Computed values

formula & case & theory & remark & segregation energy from an interstitial site in bulk MoSi2 (negative if bound) (most stable site) [eV] \\
\hline
C11b MoSi$_2$ (103)[010] symmetric tilt grain boundary containing interstitial B & one solute atom per 0.99 nm² & DFT (PBEsol) & not checked against measurements & -0.56 \\